{"compound": "α-In2Se3-type Ga2SSe2 monolayer ordered S-Ga-Se-Ga-Se upward", "system": "the polar form is the one with its fourfold metal below, uniform polarization reversal at fixed lattice, at the transition state", "method": "r2SCAN+rVV10", "remark": "not checked against measurements", "length of the shortest Ga–S bond at the 6-coordinated Ga site [angstrom]": 2.35, "maximum Ga–S bond length for Ga with coordination number 6 [angstrom]": 2.41, "length of the shortest Ga–Se bond at the 6-coordinated Ga site [angstrom]": 2.39, "maximum Ga–Se bond length for Ga with coordination number 6 [angstrom]": 3.20, "length of the shortest Ga–Se bond at the 4-coordinated Ga site [angstrom]": 2.31, "maximum Ga–Se bond length for Ga with coordination number 4 [angstrom]": 2.45}